Simulation summary

## cyclo[CH2CHCHCH2CHCHCHCH]* → cyclo[CH2CHCHCHCHCHCHCH]* + H* on Rh(100)
harmonic transition-state theory on optB88-vdW//rev-vdW-DF2 results
remark: the same calculation in rev-vdW-DF2 missed its lab check on barriers
log10 of the rate constant of the forward reaction in s⁻¹ at 200 °C: 6.9
log10 of the rate constant of the forward reaction in s⁻¹ at 300 °C: 8.0
log10 of the rate constant of the forward reaction in s⁻¹ at 400 °C: 8.7
log10 kb (s⁻¹ per site, unit coverages) at 300 °C: 2.9
log10 of the reaction probability per incident gas molecule at 300 °C: 0.0

## O2* → 2 O* on Me-amd-precovered Ru(0001) (3.1 Me-amd nm⁻²), 1.59 nm² cell, Me-amd: N,N'-dimethylacetamidinate
harmonic transition-state theory on RPBE//rev-vdW-DF2 results
log10 of the rate constant of the forward reaction in s⁻¹ at 200 °C: 12.2
log10 of the rate constant of the forward reaction in s⁻¹ at 300 °C: 12.3
log10 of the rate constant of the forward reaction in s⁻¹ at 400 °C: 12.4
log10 kb (s⁻¹ per site, unit coverages) at 300 °C: -15.6

## SiH(CH3)3* → SiH(CH3)2* + CH3* on Ir(111) precovered with 7.8 Cl atoms/nm², slab area 1.03 × 10⁻¹⁴ cm² per cell
harmonic transition-state theory on r2SCAN+rVV10//rev-vdW-DF2 results
remark: the same calculation in rev-vdW-DF2 missed its lab check on clean surfaces' barriers; the saddle has no imaginary mode on a rigid slab; the layer rearranges into a higher form than its reference, and a lower one may exist; the search may have missed a lower arrangement of the layer; the saddle is mainly another motion than the bond's breaking; may be too fast, as any rise to the separated fragments isn't counted
log10 of the rate constant of the forward reaction in s⁻¹ at 200 °C: -19.1
log10 of the rate constant of the forward reaction in s⁻¹ at 300 °C: -14.0
log10 of the rate constant of the forward reaction in s⁻¹ at 400 °C: -10.4
common logarithm of the reaction probability per surface collision from the gas phase at 300 °C, layer blocking not included: -26.6

## SiH4* + F* → SiH3* + HF* over Mo(321) at an F precoverage of 10.8 per nm², slab area 1.11 × 10⁻¹⁴ cm² per cell
harmonic transition-state theory on optB88-vdW//rev-vdW-DF2 results
remark: the same calculation in rev-vdW-DF2 missed its lab check on clean surfaces' barriers; the layer rearranges into a higher form than its reference, and a lower one may exist; an adsorbed state may be short-lived; it may split as it lands
log10 of the forward rate constant in s⁻¹ at 200 °C, per site at unit coverages: -0.9
log10 of the forward rate constant in s⁻¹ at 300 °C, per site at unit coverages: 1.7
log10 of the forward rate constant in s⁻¹ at 400 °C, per site at unit coverages: 3.6